Computed values

[GW (G0W0@HSE06)] CsPbGeO3F (P-6m2): calculated bandgap = 5.10 eV